DFT (LDA) gives tetragonal Mn6ZnGeC2 in P4/mmm, tetragonal (under uniaxial strain of +1% in the [001] direction) a cell length a of 3.715 Å, a c of 7.539 Å, a crystallographic density Dx of 7.845 g/cm3, a mean nearest-neighbour (NN) spacing of 2.015 Å, a shortest Zn nearest-neighbour distance of 2.627 Å and a maximum distance from Zn to its first-shell neighbors of 2.701 Å.

PBE+U gives monoclinic Sr3Fe2MoO9 in C2/m, monoclinic a cell length a of 17.73 Å, a lattice constant b of 8.004 Å, a c of 5.601 Å and a β (conventional cell) of 108.3 °.

DFT-PBEsol gives trigonal Fe3Co10Ni in P3m1, trigonal a cell length a of 2.454 Å, a c of 28.20 Å, a crystallographic density Dx of 9.206 g/cm3 and a mean nearest-neighbour (NN) spacing of 2.438 Å.

DFT-PBEsol gives hexagonal SrFBr in P63/mmc, hexagonal a cell length a of 4.146 Å, a c of 8.951 Å, a crystallographic density Dx of 4.649 g/cm3 and a mean nearest-neighbour (NN) spacing of 2.688 Å.

DFT-PBE gives rutile GeO2 in P42/mnm (+2.4% biaxial strain in the (001) plane) a cell length a of 4.594 Å, a c of 2.870 Å, a crystallographic density Dx of 5.738 g/cm3, a mean nearest-neighbour (NN) spacing of 1.895 Å, a shortest O nearest-neighbour distance of 1.895 Å and a maximum distance from O to its first-shell neighbors of 2.011 Å. Measurements on unstrained GeO2 (C4 (rutile) type, P42/mnm) find a = 4.4, c = 2.87 Å. Measurements on unstrained GeO2 (tetragonal, P42/mnm) find a density of 6.24 g/cm³.

DFT-PBE predicts that monoclinic CdMnO2 in C2/m, monoclinic (under uniaxial strain of +0.8% in the [100] direction) has a cell length a of 5.706 Å, a lattice constant b of 3.220 Å, a c of 5.754 Å, a crystallographic density Dx of 6.683 g/cm3, a mean nearest-neighbour (NN) spacing of 2.241 Å and a shortest Cd nearest-neighbour distance of 2.402 Å.

DFT-PBE gives trigonal GaAlN2 in P3m1, trigonal a cell length a of 3.174 Å, a c of 15.43 Å, a crystallographic density Dx of 4.615 g/cm3 and a mean nearest-neighbour (NN) spacing of 1.925 Å.

DFT-PBEsol gives tetragonal Ca2In3As3 in P4mm, tetragonal (under uniaxial strain of -1% in the [110] direction) a cell length a of 4.412 Å, a c of 9.448 Å, a crystallographic density Dx of 5.863 g/cm3, a mean nearest-neighbour (NN) spacing of 2.965 Å, a shortest Ca nearest-neighbour distance of 3.007 Å and a maximum distance from Ca to its first-shell neighbors of 3.593 Å.

DFT-PBE predicts that Ti4CN3 in C2/m (-1% biaxial strain in the (010) plane) has a cell length a of 9.919 Å, a lattice constant b of 3.033 Å, a c of 5.173 Å, a crystallographic density Dx of 5.319 g/cm3, a mean nearest-neighbour (NN) spacing of 2.108 Å and a shortest Ti nearest-neighbour distance of 2.100 Å.

DFT-PBEsol predicts that orthorhombic KLaHf2O6 in Amm2, orthorhombic (under 2 GPa) has a cell length a of 8.195 Å, a lattice constant b of 5.724 Å, a c of 5.742 Å, a crystallographic density Dx of 7.781 g/cm3, a mean nearest-neighbour (NN) spacing of 2.173 Å and a shortest O nearest-neighbour distance of 2.025 Å.

DFT-PBEsol gives rhombohedral GeSb2Se2Te2 in R-3m, rhombohedral a cell length a of 4.118 Å, a c of 37.26 Å, a crystallographic density Dx of 6.641 g/cm3, a mean nearest-neighbour (NN) spacing of 2.873 Å, a shortest Te nearest-neighbour distance of 2.891 Å and a maximum distance from Te to its first-shell neighbors of 3.103 Å.

DFT-PBEsol predicts that Hf3ZrO8 in P-4m2 has a cell length a of 3.559 Å, a c of 10.31 Å, a crystallographic density Dx of 9.599 g/cm3 and a mean nearest-neighbour (NN) spacing of 2.056 Å.

DFT-PBE predicts that rhombohedral Li16Sb2N8O in R-3, rhombohedral (under 3 GPa) has a cell length a of 5.943 Å, a c of 25.26 Å, a crystallographic density Dx of 3.112 g/cm3, a mean nearest-neighbour (NN) spacing of 1.996 Å, a shortest Sb nearest-neighbour distance of 2.020 Å and a maximum distance from Sb to its first-shell neighbors of 2.022 Å.

DFT-PBE predicts that klockmannite CuSe in P63/mmc, hexagonal (+1.5% biaxial strain parallel to (0001)) has a cell length a of 4.093 Å, a c of 17.45 Å, a crystallographic density Dx of 5.609 g/cm3, a mean nearest-neighbour (NN) spacing of 2.416 Å, a shortest Se nearest-neighbour distance of 2.363 Å and a maximum distance from Se to its first-shell neighbors of 2.497 Å. In experiments on unstrained CuSe (klockmannite, P63/mmc), a = 3.938, c = 17.25 Å and the density is 6.122 g/cm³ (298 K, X-ray density).

PBE+U gives rhombohedral Cs2LiCr3F12 in R-3m, rhombohedral a cell length a of 7.395 Å and a c of 18.22 Å.

DFT-PBE gives cubic Rb3NaMg4F12 in Im-3m, cubic (+2.25% biaxial strain parallel to (111)) a cell length a of 8.263 Å, a crystallographic density Dx of 3.562 g/cm3, a mean nearest-neighbour (NN) spacing of 2.227 Å, a shortest Na nearest-neighbour distance of 2.835 Å, a maximum distance from Na to its first-shell neighbors of 2.929 Å and a lattice strain perpendicular to the (111) planes of -1.336 %.